Task: estimate the rev-vdW-DF2 result for Al(C2H5)(acac) adsorbed on Al-terminated Ni2Al3(10-11) (acac: acetylacetonate).
Answer: longest C-O bond length within the adsorbate 1.50 Å